Simulation summary

Ti(OiPr)4 adsorbed on bare Si0.5Ge0.5(100), with buckled dimers (p(2×2)) (not dissociated, surface concentration 0.41E14 cm-2) was studied in r²SCAN+rVV10 (remark: one random arrangement of the alloy), where its vacuum level shift on adsorption equals -1.12 eV.